NaAlTe₂ (space group P3̄m1); PBEsol; hole effective mass (harmonic mean over directions) 0.362 m0; VRH shear modulus G 21.23 GPa; Young's modulus (Voigt–Reuss–Hill average) 53.61 GPa; elastic stiffness constant C11 79.90 GPa; elastic stiffness constant C12 29.01 GPa
Na₂AsPS₄ (space group P1); TASK; hole effective mass (harmonic mean over directions) 1.338 m0
MgLu₂HfO₆ (space group R3̄); r2SCAN (remark: doubtful); hole effective mass (harmonic mean over directions) 3.783 m0
Ge₂BiSbS₅ (space group Cm); mBJ; hole effective mass (harmonic mean over directions) 0.547 m0
Ca₄H₆BrCl (space group C2/m); r2SCAN; hole effective mass (harmonic mean over directions) 0.269 m0; highest Γ-point phonon frequency of the simulation cell 1159 1/cm; energy relative to the composition-weighted average of Ca₂H₃Br and Ca₂H₃Cl in their P3̄m1 forms 2.750 meV atom⁻¹
ordered In₀.₅Ga₀.₅Se (space group R3m); r2SCAN+D3(BJ); hole effective mass (harmonic mean over directions) 0.303 m0
ScRhZn₄ (space group F4̄3m); BLYP; hole effective mass (harmonic mean over directions) 0.134 m0; VRH shear modulus G 60.18 GPa; Young's modulus (Voigt–Reuss–Hill average) 150.9 GPa; elastic stiffness constant C11 213.7 GPa; elastic stiffness constant C12 46.06 GPa
Ba2Ta2O7 (space group C2/m); PBEsol (remark: doubtful); hole effective mass (harmonic mean over directions) 1.645 m0